Computed values

Task: estimate the G0W0 from r2SCAN result for MnWO4 (P2/c) (on the r2SCAN+U structure).
Answer: theoretical bandgap 3.16 eV